DFT results

one Cd atom on free-standing graphene with a divacancy whose 4 rim atoms are replaced by N / rev-vdW-DF2 on r²SCAN+rVV10 geometries (remark: the same calculation in r2SCAN+rVV10 missed its lab check) / −ΔE_ads at the most stable site, relative to the free atom 1.53 eV / transition-state energy for penetration relative to the free atom -0.73 eV / most favorable site energy, adatom on the perfect sheet as reference -1.39 eV / energy at the through-sheet saddle point with respect to an adatom on the defect-free sheet -0.59 eV
single Pd adatom on free-standing monolayer h-BN with an H-terminated six-atom ring vacancy (6 rim atoms, one H each) / r²SCAN+rVV10 (remark: this method missed its lab check) / −ΔE_ads at the most stable site, relative to the free atom 1.64 eV / transition-state energy for penetration relative to the free atom -1.62 eV / energy relative to bulk Pd at its deepest site 2.80 eV / energy at the through-sheet saddle point with respect to bulk palladium 2.82 eV / most favorable site energy, adatom on the perfect sheet as reference -0.34 eV / energy at the through-sheet saddle point with respect to an adatom on the defect-free sheet -0.33 eV
one V atom on free-standing pristine monolayer 1T-TiS2 / RPBE on r²SCAN+rVV10 geometries (remark: the same calculation in r2SCAN+rVV10 missed its lab check) / −ΔE_ads at the most stable site, relative to the free atom 4.42 eV / transition-state energy for penetration relative to the free atom -2.90 eV
Y adatom on free-standing single-layer hexagonal BN with a four-atom vacancy (one N plus its three nearest neighbours) and 6 O-substituted rim atoms / HSE06+rVV10 on r²SCAN+rVV10 geometries (remark: the same calculation in r2SCAN+rVV10 missed its lab check) / −ΔE_ads at the most stable site, relative to the free atom 1.77 eV / transition-state energy for penetration relative to the free atom -1.49 eV / most favorable site energy, adatom on the perfect sheet as reference -1.24 eV / energy at the through-sheet saddle point with respect to an adatom on the defect-free sheet -0.96 eV
one Hf atom on free-standing monolayer 1H-WS2 with one S vacancy in the upper face / r²SCAN+rVV10 (remark: this method missed its lab check) / −ΔE_ads at the most stable site, relative to the free atom 6.40 eV / transition-state energy for penetration relative to the free atom -0.02 eV / energy relative to bulk Hf at its deepest site 0.28 eV / energy at the through-sheet saddle point with respect to bulk hafnium 6.67 eV / most favorable site energy, adatom on the perfect sheet as reference -4.24 eV / energy at the through-sheet saddle point with respect to an adatom on the defect-free sheet 2.15 eV
h-BN monolayer, free-standing, with a 21.8° tilt grain boundary of 5- and 7-membered rings with like-atom B-B bonds, and one Al atom / RPBE on r²SCAN+rVV10 geometries (remark: the same calculation in r2SCAN+rVV10 missed its lab check) / −ΔE_ads at the most stable site, relative to the free atom 0.81 eV / transition-state energy for penetration relative to the free atom 2.23 eV / most favorable site energy, adatom on the perfect sheet as reference -0.86 eV / energy at the through-sheet saddle point with respect to an adatom on the defect-free sheet 2.19 eV
cubic copper [Fm-3m, No. 225], H_i–H_i defect pair, pair at 4.38 Å in a cell of 108 lattice sites, no bridging host atoms, 6 Cu in the first shell of each H / PBEsol on rescaled r²SCAN geometries (remark: not checked against measurements) / binding energy of the complex (positive if association is favoured) 0.006 eV
tetragonal copper dialuminide [I4/mcm, No. 140], C_i–C_i defect pair, θ phase, 96-atom host supercell, pair separation 3.21 Å, 2 common host neighbors, each C coordinated by 5 Al / PBEsol on rescaled r²SCAN geometries (remark: not checked against measurements) / binding energy of the complex (positive if association is favoured) 0.507 eV
one V atom on suspended single-layer 1H-WS2 containing one W vacancy / rev-vdW-DF2 on r²SCAN+rVV10 geometries (remark: the same calculation in r2SCAN+rVV10 missed its lab check) / −ΔE_ads at the most stable site, relative to the free atom 12.08 eV / transition-state energy for penetration relative to the free atom -5.86 eV / most favorable site energy, adatom on the perfect sheet as reference -9.88 eV / energy at the through-sheet saddle point with respect to an adatom on the defect-free sheet -3.65 eV
one Sb atom on a perfect, vacancy-free 1T-SnS2 ML sheet (freestanding) / RPBE on r²SCAN+rVV10 geometries (remark: the same calculation in r2SCAN+rVV10 missed its lab check; may not be converged) / −ΔE_ads at the most stable site, relative to the free atom 0.51 eV / transition-state energy for penetration relative to the free atom 1.99 eV
one Mg atom on a perfect, vacancy-free 1T-HfS2 ML sheet (freestanding) / HSE06+rVV10 on r²SCAN+rVV10 geometries (remark: the same calculation in r2SCAN+rVV10 missed its lab check; may not be converged) / −ΔE_ads at the most stable site, relative to the free atom 1.19 eV / transition-state energy for penetration relative to the free atom 2.82 eV
h-BN monolayer, free-standing, with a 21.8° tilt grain boundary of 5- and 7-membered rings with like-atom B-B bonds, and one Au atom / rev-vdW-DF2 on r²SCAN+rVV10 geometries (remark: the same calculation in r2SCAN+rVV10 missed its lab check) / −ΔE_ads at the most stable site, relative to the free atom 1.31 eV / transition-state energy for penetration relative to the free atom 3.28 eV / most favorable site energy, adatom on the perfect sheet as reference -0.94 eV / energy at the through-sheet saddle point with respect to an adatom on the defect-free sheet 3.65 eV
single Rh adatom on a free-standing pristine GaSe monolayer / r²SCAN+rVV10 (remark: this method missed its lab check) / −ΔE_ads at the most stable site, relative to the free atom 5.01 eV / transition-state energy for penetration relative to the free atom -2.64 eV / energy relative to bulk Rh at its deepest site 0.77 eV / energy at the through-sheet saddle point with respect to bulk rhodium 3.15 eV
one Ga atom on a free-standing trigonal-prismatic (1H) MoSe2 monolayer missing one Se atom from its upper face / rev-vdW-DF2 on r²SCAN+rVV10 geometries (remark: the same calculation in r2SCAN+rVV10 missed its lab check) / −ΔE_ads at the most stable site, relative to the free atom 2.25 eV / transition-state energy for penetration relative to the free atom 1.39 eV / most favorable site energy, adatom on the perfect sheet as reference -1.12 eV / energy at the through-sheet saddle point with respect to an adatom on the defect-free sheet 2.52 eV
one Zr atom on free-standing monolayer h-BN with a six-atom hole (one ring) / rev-vdW-DF2 on r²SCAN+rVV10 geometries (remark: the same calculation in r2SCAN+rVV10 missed its lab check) / −ΔE_ads at the most stable site, relative to the free atom 8.24 eV / most favorable site energy, adatom on the perfect sheet as reference -7.16 eV
one Pt atom on free-standing monolayer InSe with one Se vacancy in the upper face / RPBE on r²SCAN+rVV10 geometries (remark: the same calculation in r2SCAN+rVV10 missed its lab check) / −ΔE_ads at the most stable site, relative to the free atom 5.86 eV / transition-state energy for penetration relative to the free atom -2.77 eV
lone iridium adatom on suspended monolayer 1H-WSe2 with one W and three of its coordinating Se atoms missing, cut from the upper surface / rev-vdW-DF2 on r²SCAN+rVV10 geometries (remark: the same calculation in r2SCAN+rVV10 missed its lab check) / −ΔE_ads at the most stable site, relative to the free atom 8.00 eV / transition-state energy for penetration relative to the free atom -7.99 eV / most favorable site energy, adatom on the perfect sheet as reference -5.17 eV / energy at the through-sheet saddle point with respect to an adatom on the defect-free sheet -5.16 eV
Ir (single atom) / free-standing 1L h-BN with tetravacancy (1 B + 3 adjacent atoms missing) / HSE06+rVV10 on r²SCAN+rVV10 geometries (remark: the same calculation in r2SCAN+rVV10 missed its lab check) / −ΔE_ads at the most stable site, relative to the free atom 5.85 eV / transition-state energy for penetration relative to the free atom -5.86 eV / most favorable site energy, adatom on the perfect sheet as reference -4.95 eV / energy at the through-sheet saddle point with respect to an adatom on the defect-free sheet -4.96 eV
one Hf atom on free-standing monolayer h-BN with a six-atom hole (one ring) / HSE06+rVV10 on r²SCAN+rVV10 geometries (remark: the same calculation in r2SCAN+rVV10 missed its lab check) / −ΔE_ads at the most stable site, relative to the free atom 8.34 eV / most favorable site energy, adatom on the perfect sheet as reference -7.56 eV
one Ta atom on free-standing monolayer h-BN with a four-atom hole (one N and its three neighbours) whose 6 rim atoms each carry one H / r²SCAN+rVV10 (remark: this method missed its lab check; a lower state that displaces an atom of the sheet isn't counted) / −ΔE_ads at the most stable site, relative to the free atom 1.08 eV / energy relative to bulk Ta at its deepest site 7.23 eV / most favorable site energy, adatom on the perfect sheet as reference -0.27 eV
one Co atom on free-standing graphene with a single C vacancy under 6% biaxial tensile strain / HSE06+rVV10 on r²SCAN+rVV10 geometries (remark: the same calculation in r2SCAN+rVV10 missed its lab check) / −ΔE_ads at the most stable site, relative to the free atom 6.86 eV / transition-state energy for penetration relative to the free atom -5.63 eV / most favorable site energy, adatom on the perfect sheet as reference -6.15 eV / energy at the through-sheet saddle point with respect to an adatom on the defect-free sheet -4.92 eV
one Cu atom on free-standing monolayer 1H-WSe2 with O in place of one Se of the upper face / HSE06+rVV10 on r²SCAN+rVV10 geometries (remark: the same calculation in r2SCAN+rVV10 missed its lab check) / −ΔE_ads at the most stable site, relative to the free atom 0.92 eV / transition-state energy for penetration relative to the free atom 1.75 eV / most favorable site energy, adatom on the perfect sheet as reference 0.00 eV / energy at the through-sheet saddle point with respect to an adatom on the defect-free sheet 2.67 eV
one Bi atom on a free-standing trigonal-prismatic (1H) MoTe2 monolayer missing one Te atom from its upper face / rev-vdW-DF2 on r²SCAN+rVV10 geometries (remark: the same calculation in r2SCAN+rVV10 missed its lab check) / −ΔE_ads at the most stable site, relative to the free atom 3.75 eV / transition-state energy for penetration relative to the free atom 1.74 eV / most favorable site energy, adatom on the perfect sheet as reference -3.30 eV / energy at the through-sheet saddle point with respect to an adatom on the defect-free sheet 2.20 eV
one Mn atom on free-standing monolayer 1H-TaS2 with O in place of one S of the upper face / RPBE on rev-vdW-DF2 geometries (remark: the same calculation in r2SCAN+rVV10 missed its lab check) / −ΔE_ads at the most stable site, relative to the free atom 3.11 eV / transition-state energy for penetration relative to the free atom -0.10 eV / most favorable site energy, adatom on the perfect sheet as reference -0.12 eV / energy at the through-sheet saddle point with respect to an adatom on the defect-free sheet 2.89 eV